Calculated properties

* CoNi2Cu2Al5 (P4mm), Pb at the Al position (Pb(Al)) (next to 6 Al, 4 Co and 4 Cu), 1-in-20 replacement: MACE-MPA-0 (machine-learned potential) energy of substitution 3.04 eV
* C15 TaCo2 (Fd-3m), La substituting for Ta, 1 in 8: DFT-PBEsol energy of substitution 1.84 eV